DFT results

crystal, symmetry, functional, E_form [eV atom⁻¹]
Ir3In2Al, P4/mmm, DFT-HSE06, -0.52